Computed values

- O diffusion in bulk fcc Al: r2SCAN meta-GGA (remark: this method missed its lab check) Q = E_f + E_m (E_f = 0 if no defect must form) 1.24 eV